* triclinic CrW3P6O24 in P1: r2SCAN+U valence-band effective DOS at 300 K 3.8e+20 cm⁻³, separation of the two highest valence bands in the VBM spin channel 0.10 eV, separation of the valence-band edges of the two spin channels 0.92 eV
* Rb2LiPa2Se6 in C2/m: r2SCAN+rVV10 valence-band effective DOS at 300 K 1.1e+21 cm⁻³, separation of the two highest valence bands in the VBM spin channel 1.63 eV, separation of the valence-band edges of the two spin channels 1.66 eV
* Cs2Rb3UO6 in C2/m: r²SCAN valence-band effective DOS at 300 K 2.9e+20 cm⁻³, separation of the two highest valence bands in the VBM spin channel 0.00 eV, separation of the valence-band edges of the two spin channels 0.13 eV
* rhombohedral SnTiMn2O6 in R3: r2SCAN+U valence-band effective DOS at 300 K 1.8e+20 cm⁻³, separation of the two highest valence bands in the VBM spin channel 0.00 eV, separation of the valence-band edges of the two spin channels 0.08 eV